Simulation summary

formula, space group, case, method, result
(10-11) WCo₇ surface, P-6m2, "2 Co termination above 2 Co and WCo and, on the other side, 2 Co termination above WCo", r²SCAN, surface energy γ̄ (mean of top and bottom surfaces) 2.82 J m-2; isotropic part of the mean tensile surface stress 2.1 N/m
Ag2ZnSnTe3S, Cm, "(010) surface, ending in half a plane of Ag over Te and, on the other side, ending in half a plane of Ag over ZnSnTeS", r2SCAN+rVV10, surface energy γ̄ (mean of top and bottom surfaces) 0.48 J m-2; isotropic part of the mean tensile surface stress 0.9 N/m
(110) Hf₃InB surface, Pm-3m, "HfInB termination above 2 Hf and, on the other side, 2 Hf termination above HfInB", r²SCAN, surface energy γ̄ (mean of top and bottom surfaces) 2.44 J m-2; isotropic part of the mean tensile surface stress 1.4 N/m
(110) Ag₂Mn₃V₃O₁₂ surface, C2/c, a half-occupied layer of Ag termination above 2 O, r²SCAN, surface energy γ̄ (mean of top and bottom surfaces) 0.65 J m-2; isotropic part of the mean tensile surface stress 0.2 N/m
(100) ThPtSn surface, F-43m, "Pt termination above ThSn and, on the other side, ThSn termination above Pt", r²SCAN, surface energy γ̄ (mean of top and bottom surfaces) 1.36 J m-2; isotropic part of the mean tensile surface stress 0.4 N/m
(001) CuGaGeTe₄ surface, I-4, "Ga termination above 2 Te and, on the other side, 2 Te termination above CuGe", r2SCAN+rVV10, surface energy γ̄ (mean of top and bottom surfaces) 0.68 J m-2; isotropic part of the mean tensile surface stress 0.7 N/m
(10-10) Ti₃S₄ surface, P6₃/m, "S termination above S and TiS and, on the other side, Ti termination above S", r²SCAN, surface energy γ̄ (mean of top and bottom surfaces) 0.91 J m-2; isotropic part of the mean tensile surface stress 0.3 N/m
(10-11) niobium gallium carbide surface, R3m, "Nb termination above C and, on the other side, Nb termination above Ga", r²SCAN, surface energy γ̄ (mean of top and bottom surfaces) 2.66 J m-2; isotropic part of the mean tensile surface stress 1.2 N/m
Cd2SnSiP4, I-4, "(110) surface, ending in CdSiP2 over P and, on the other side, ending in P over CdSn", r²SCAN, surface energy γ̄ (mean of top and bottom surfaces) 0.74 J m-2; unoccupied surface-state position below the conduction band edge 0.48 eV; isotropic part of the mean tensile surface stress 0.7 N/m
(001) ZrMnIr surface, Imma, "Zr termination above 2 Ir and Zr and, on the other side, 2 Mn termination above Zr", r²SCAN, surface energy γ̄ (mean of top and bottom surfaces) 2.33 J m-2; isotropic part of the mean tensile surface stress 2.0 N/m
(100) Ba₇Fe(BO₃)₆ surface, P-1, "B termination above O and, on the other side, Ba termination above 2 O", r²SCAN, surface energy γ̄ (mean of top and bottom surfaces) 0.68 J m-2; isotropic part of the mean tensile surface stress 0.5 N/m
Y3Pd3InAl2, Amm2, "(010) surface, ending in Al over Pd and, on the other side, ending in YPdIn over Al", r²SCAN, surface energy γ̄ (mean of top and bottom surfaces) 1.41 J m-2; isotropic part of the mean tensile surface stress 0.9 N/m
(110) Cu₂InGaSe₄ surface, I-4, "CuInSe₂ termination above Se and, on the other side, Se termination above CuGa", r²SCAN, surface energy γ̄ (mean of top and bottom surfaces) 0.42 J m-2; isotropic part of the mean tensile surface stress 0.4 N/m
(1-11) ScZr₉O₂₀ surface, P1, "Zr₅O₁₀ termination above ScZr₄O₁₀ and, on the other side, ScZr₄O₁₀ termination above Zr₅O₁₀", r²SCAN, surface energy γ̄ (mean of top and bottom surfaces) 1.38 J m-2; isotropic part of the mean tensile surface stress 3.1 N/m
(110) palladium(II) fluoride surface, Pa-3, a half-occupied layer of Pd₂F₂ termination above F, r²SCAN, surface energy γ̄ (mean of top and bottom surfaces) 0.80 J m-2; position of filled surface states above the valence band edge 0.18 eV; unoccupied surface-state position below the conduction band edge 0.70 eV; isotropic part of the mean tensile surface stress -0.8 N/m
(10-11) chromium nitride surface, P6₃/mmc, "Cr termination above CrN and, on the other side, CrN termination above N", r²SCAN, surface energy γ̄ (mean of top and bottom surfaces) 2.07 J m-2; isotropic part of the mean tensile surface stress 1.5 N/m
(110) Cr₃Al surface, Pm-3n, "2 Cr termination above Cr and, on the other side, 2 Al termination above 2 Cr", r²SCAN, surface energy γ̄ (mean of top and bottom surfaces) 2.01 J m-2; isotropic part of the mean tensile surface stress 0.9 N/m
(111) ZrNi₄In surface, F-43m, "a half-occupied layer of In termination above Ni and, on the other side, a half-occupied layer of In termination above 3 Ni", r²SCAN, surface energy γ̄ (mean of top and bottom surfaces) 1.99 J m-2; isotropic part of the mean tensile surface stress 2.5 N/m
K4W2OCl10, I4/mmm, "(114) surface, ending in OCl2 (out of OCl4) over Cl and, on the other side, ending in 2 Cl (out of OCl4) over Cl, WCl2, 4 K, WCl2, Cl and OCl4", r2SCAN+U+rVV10, surface energy γ̄ (mean of top and bottom surfaces) 0.27 J m-2; isotropic part of the mean tensile surface stress 0.1 N/m
(001) La₁₁V₄O₂₆ surface, P-1, "O termination above La and O and, on the other side, O termination above O and LaVO", r²SCAN, surface energy γ̄ (mean of top and bottom surfaces) 0.74 J m-2; isotropic part of the mean tensile surface stress 0.2 N/m
(001) Zr₃Cu₄Si₄ surface, Immm, "ZrSi₂ termination above Zr and, on the other side, Zr termination above 2 Cu", r²SCAN, surface energy γ̄ (mean of top and bottom surfaces) 1.88 J m-2; isotropic part of the mean tensile surface stress 2.1 N/m
(001) UCu₂Si₂ surface, I4/mmm, "Si termination above U and, on the other side, 2 Cu termination above Si", r²SCAN, surface energy γ̄ (mean of top and bottom surfaces) 1.89 J m-2; isotropic part of the mean tensile surface stress 1.6 N/m
(001) Ta₆MoIr surface, I4/mmm, "MoIr termination above 2 Ta and, on the other side, 2 Ta termination above 2 Ta and 2 Ta", r²SCAN, surface energy γ̄ (mean of top and bottom surfaces) 3.37 J m-2; isotropic part of the mean tensile surface stress 1.0 N/m
(110) A15 Ti₃Ir surface, -, "Ti termination above Ti and Ir and, on the other side, Ti termination above Ir", r²SCAN, surface energy γ̄ (mean of top and bottom surfaces) 2.24 J m-2; isotropic part of the mean tensile surface stress 0.6 N/m
(0001) SmAgSi surface, P-62m, "Sm₃Si termination above Ag₃Si₂ and, on the other side, Ag₃Si₂ termination above Sm₃Si", r²SCAN, surface energy γ̄ (mean of top and bottom surfaces) 1.65 J m-2; isotropic part of the mean tensile surface stress 1.1 N/m
ScNiSi3, Cmmm, "(001) surface, ending in ScSi over NiSi2 and, on the other side, ending in NiSi2 over ScSi", r²SCAN, surface energy γ̄ (mean of top and bottom surfaces) 1.82 J m-2; isotropic part of the mean tensile surface stress 1.1 N/m
(10-10) GdRh₃B₂ surface, P6/mmm, "GdRh termination above B and, on the other side, B termination above 2 Rh", r²SCAN, surface energy γ̄ (mean of top and bottom surfaces) 2.09 J m-2; isotropic part of the mean tensile surface stress 1.1 N/m
(110) Cu₂InAlSe₄ surface, I-4, "Se termination above CuAl and, on the other side, CuInSe₂ termination above Se", r²SCAN, surface energy γ̄ (mean of top and bottom surfaces) 0.44 J m-2; isotropic part of the mean tensile surface stress 0.4 N/m
WBe12, I4/mmm, "(101) surface, ending in half a plane of Be over Be and 4 Be and, on the other side, ending in half a plane of Be over WBe4", r²SCAN, surface energy γ̄ (mean of top and bottom surfaces) 2.50 J m-2; isotropic part of the mean tensile surface stress 1.8 N/m
(110) Fe₉Co₇ surface, Pm-3m, "Fe₅Co₃ termination above Fe₄Co₄ and, on the other side, Fe₄Co₄ termination above Fe₅Co₃", r²SCAN, surface energy γ̄ (mean of top and bottom surfaces) 2.71 J m-2; isotropic part of the mean tensile surface stress 2.4 N/m
(10-11) Sc₄PtZn₂Ga surface, R-3m, "Sc termination above Zn, Sc and Pt and, on the other side, Ga termination above Sc", r²SCAN, surface energy γ̄ (mean of top and bottom surfaces) 1.57 J m-2; isotropic part of the mean tensile surface stress 1.1 N/m
(111) TiFeIrIn surface, F-43m, "a half-occupied layer of Fe termination above In and, on the other side, a half-occupied layer of Fe termination above Ti", r²SCAN, surface energy γ̄ (mean of top and bottom surfaces) 1.76 J m-2; isotropic part of the mean tensile surface stress 1.6 N/m